Computed values

DFT-r2SCAN run on stannite-type Cu₂HgSnTe₄ finished: net moment = 0.00 μB/atom
DFT-r2SCAN run on Pd₃Zn [P4/mmm] finished: net moment = 0.00 μB/atom